Co$_2$Pt$_2$Cu (#44), (110) surface plane, 8.5 Å film | EAM (force field) | surface energy 2.2 J/m2